Computed values

| Formula | Space group | System | Method | Remark | Electron affinity [eV] |
|---|---|---|---|---|---|
| CoI3 | R-3 | 2D sheet, 2 ML | r2SCAN+rVV10 | - | 4.67 |
| Pb5SSe3Te | I4mm | (100) surface, 8.7 Å thin film | TPSS | - | 3.51 |
| YTlSeTe | P-6m2 | (11-20) surface, 10.5 Å thin film | mBEEF | - | 2.85 |
| Cd2ZnSSe2 | P3m1 | (11-20) surface, 8.3 Å thin film | r2SCAN meta-GGA | - | 4.04 |
| Cs2BaCd2Te4 | C2/m | (010) surface, 9.4 Å film | HSE12 | - | 2.37 |
| ScCrO3 | Pnma | (001) surface, 10.0 Å film | HSE06 hybrid DFT | not the ground state | 2.57 |
| CsRbPdS2 | Imm2 | (010) surface, 11.0 Å thin film | mTASK | - | 2.40 |
| Hg3SeTe2 | Imm2 | (010) surface, 20.3 Å thin film | r2SCAN meta-GGA | - | 4.94 |